First-principles data

- Ca2Mn2Si2C [C2/m]: r2SCAN mean atomic volume 17 A^3/atom
- FeRuAl2 [I4/mmm]: r2SCAN formation energy -0.5 eV/atom
- FeSc2CrN4 [C2]: r2SCAN+rVV10 net magnetic moment μ 0.0 μ_B/atom
- LiNdPb6 intermetallic [Fm-3m]: LDA (remark: 4f moments left out) net magnetic moment μ 0.0 μ_B/atom
- LaHSe [P6_3/mmc]: r2SCAN+rVV10 mean atomic volume 20 A^3/atom
- MgB2O4 [C222_1]: r2SCAN calculated minimum direct energy gap 7.05 eV
- SnVO4 (tin vanadium oxide) [Cmmm]: r2SCAN+U net magnetic moment μ 0.2 μ_B/atom
- RbCoBr3 (rubidium cobalt bromide) [P6_3/mmc]: r2SCAN+rVV10 mean atomic volume 28 A^3/atom